Computed values

- atomic Cl adsorbed on bare NiSi(010), in the setting Pnma, whose b is the shortest axis, coverage 0.89 per nm²: RPBE (remark: not checked against measurements; the thin slab distorts; the surface is metastable, as it has a lower form) ΔE_ads (negative means binding) -3.43 eV, adsorption energy using one-half the total energy of free Cl2 as the zero -2.13 eV
- gas-phase dissociation Ru(cod)(CO)⁺ → Ru(cod) + CO⁺, cod: 1,5-cyclooctadiene: ωB97M-V//ωB97X-D3(BJ) (remark: not checked against measurements) fragmentation energy at 0 K 9.62 eV